Computed values

formula & system & method & mean Born effective charge on Al atoms [e] & mean Born effective charge on Hf atoms [e] & mean Born effective charge on Ce atoms [e] & mean Born effective charge on O atoms [e] \\
\hline
Al,Ce-codoped polar orthorhombic (Pca2_1) HfO2 with Al on 12.5% and Ce on 6.25% of the cation sites and compensating vacancies on 3.12% of the O sites & cell and ions relaxed to zero stress, single Hf26Al4Ce2O62 SQS cell & r2SCAN+rVV10 & 3.36 & 5.14 & 5.34 & -2.54 \\